* triclinic intermetallic Ta10Nb3 in #2: DFT-PBEsol bulk modulus B_0 202 GPa